{"formula": "Zr₄AgZn", "sg": "No. 123", "xc": "r²SCAN", "Re ε_r at 633 nm wavelength": -1.2, "ε″(633 nm)": 23}
{"formula": "K₂CaInSb₂", "sg": "No. 72", "xc": "r2SCAN+rVV10", "fraction of daylight transmitted by a 10-nm-thick film [%]": 50, "hyperbolic window width [eV]": 0.43, "average interband ε₂ between 800 and 2500 nm": 4.2}
{"formula": "Sr₂SnS₃", "sg": "No. 15", "xc": "r2SCAN+rVV10", "effective mass of holes in the b direction [mₑ]": 0.23, "hole effective mass at 4° from [10−1] [mₑ]": 3.3, "effective mass of holes at 22° to the ab-plane normal [mₑ]": 15}
{"formula": "KNaVO₃", "sg": "No. 15", "xc": "r2SCAN+U", "cell volume per atom [Å^3/atom]": 13.8}
{"formula": "Ca₂Au₃Zn₆", "sg": "No. 189", "xc": "r²SCAN", "CIELAB lightness": 89, "CIELAB red-green coordinate a*": 1, "CIELAB yellow-blue coordinate b*": 2, "CIE 1976 a,b chroma": 3}
{"formula": "Sc₄RhPdCu₂", "sg": "No. 166", "xc": "r²SCAN", "reflectance dip wavelength [nm]": 440, "reflectance R(λ_dip) [%]": 26}
{"formula": "LaY₃Pd₁₂", "sg": "No. 123", "xc": "r²SCAN", "ρ × λ (worst axis) [×10⁻¹⁶ Ω m²]": 21.9}
{"formula": "BiGeSbO6", "sg": "P-31c", "xc": "r2SCAN shifted to the HSE06 gap + spin-orbit coupling", "refractive index at 589 nm (E ⊥ c)": 2.21, "n (E ∥ c, λ = 589 nm)": 2.23}
{"formula": "NaLi4TaO5", "sg": "C2/m", "xc": "r²SCAN", "energy separation ΔE to the next valence band [eV]": 0.01}
{"formula": "BaYNi₂P₂", "sg": "No. 164", "xc": "r²SCAN", "remark": "metallic, and in good metals electrons carry most of the heat", "B/G ratio": 2.00, "v_l [km/s]": 5.31, "shear wave velocity [km/s]": 2.91, "average elastic wave velocity v_m [km/s]": 3.25, "Θ_D [K]": 361, "κ_L,min [W/(m·K)]": 0.86}
{"formula": "Sr₂PtHfO₆", "sg": "No. 14", "xc": "HSE", "theoretical smallest direct band-gap energy E_g,dir [eV]": 3.54, "theoretical E_gap with SO coupling [eV]": 3.45, "theoretical smallest same-k valence-to-conduction gap with SOC [eV]": 3.49}
{"formula": "RbBa₂CrCl₈", "sg": "No. 2", "xc": "r2SCAN+U+rVV10", "separation of the two highest valence bands in the VBM spin channel [eV]": 0.00}